Calculated properties

BeGa2Se4 in P-42m by HSE06+D3 -> net spin moment 0.00 μB/atom
Ta3SnB in Cmcm, no. 63 by r2SCAN+rVV10 -> net spin moment 0.00 μB/atom
CdGa5Te6 in Cm, no. 8 by r2SCAN -> net spin moment 0.00 μB/atom
Na3CaTaO5 in P-1 by r2SCAN -> net spin moment 0.00 μB/atom
Ba3Y4O9 in R3, no. 146 by r2SCAN -> net spin moment 0.00 μB/atom
Li3TcO5 in P-1, no. 2 by r2SCAN+rVV10 -> net spin moment 0.00 μB/atom
LaThN2 in I4_1/amd, no. 141 by r2SCAN -> net spin moment 0.00 μB/atom
CsCd in R-3m, no. 166 by optB86b-vdW -> net spin moment 0.00 μB/atom
AuCu3-type ThSn3 by PBE -> net spin moment 0.00 μB/atom
1T-Sc2CCl2 in P-3m1, no. 164 by r2SCAN -> net spin moment 0.00 μB/atom
KZnAs in P4/nmm by r2SCAN+rVV10 -> net spin moment 0.00 μB/atom
CsTlF2 in Pmmn by r2SCAN+rVV10 -> net spin moment 0.00 μB/atom
OsGa2 in Fddd by r2SCAN+rVV10 -> net spin moment 0.00 μB/atom
Ni3Sb2Se2 in R-3m, no. 166 by r2SCAN -> net spin moment 0.00 μB/atom
NaAuF6 in R-3 by r2SCAN -> net spin moment 0.00 μB/atom
Au3VTe4 in P-43m, no. 215 by r2SCAN+rVV10 -> net spin moment 0.00 μB/atom
CsBaInTe3 in P21/m by LDA -> net spin moment 0.00 μB/atom
CaCu5Sb in P4/nmm by r2SCAN -> net spin moment 0.00 μB/atom
Yb2HfZrSb2 in P-4m2, no. 115 by r2SCAN+rVV10 -> net spin moment 0.00 μB/atom
KRaBaPt in P3m1 by PBEsol -> net spin moment 0.00 μB/atom
K5Li15Si5O19(O2) in P1, no. 1 by r2SCAN -> net spin moment 0.00 μB/atom
CaHfIr2 in Cmcm, no. 63 by r2SCAN+rVV10 -> net spin moment 0.00 μB/atom
PrPaO4 in P4/mmm, no. 123 by r2SCAN (remark: 4f moments left out) -> net spin moment 0.00 μB/atom
Ca2ZrS4 in Imma, no. 74 by r2SCAN -> net spin moment 0.00 μB/atom
LiBa2Pt2 in C2/c by r2SCAN -> net spin moment 0.00 μB/atom
Be2P2Se6 in P-1 by HSE06+D3 -> net spin moment 0.00 μB/atom
delafossite cuprous aluminate in R-3m, no. 166 by HSE06 -> net spin moment 0.00 μB/atom
ThGeS in I4/mmm, no. 139 by r2SCAN+rVV10 -> net spin moment 0.00 μB/atom
Rh (rhodium metal) by PBE -> net spin moment 0.00 μB/atom
YMgGa in P-62m, no. 189 by PBE -> net spin moment 0.00 μB/atom
TbNi2B5C in Imm2, no. 44 by r2SCAN (remark: 4f moments left out) -> net spin moment 0.00 μB/atom
Ti2CN in R-3m, no. 166 by r2SCAN -> net spin moment 0.00 μB/atom